vacuum-separated Hf0.5Zr0.5O2 (101) slab containing 8 cation planes and constructed from the non-centrosymmetric orthorhombic structure (space group Pca2_1), c as the polar axis, Hf layers alternating with Zr layers, each surface carrying 3 adsorbed HF per 37 Å² / r2SCAN+rVV10 (remark: not checked against measurements; it may have no barrier to the lower form; only metastable) / mean bond length of OH bound to 2 cations (at the polarization's negative face): 2.15 Å / mean Bader charge of OH bound to 2 cations (at the polarization's negative face): -0.66 e / mean bond length of H2O bound to 1 cation (at the polarization's negative face): 2.25 Å / mean Bader charge of H2O bound to 1 cation (at the polarization's negative face): 0.07 e